Calculated properties

HgRh₂Se₄ (Fd-3m, #227) was studied in r2SCAN+rVV10, where its magnetization M equals 0.0 μB/atom.
Ca₇NdAl₄Ta₄O₂₄ (P1, #1) was studied in r2SCAN+U, where its B0 equals 193 GPa.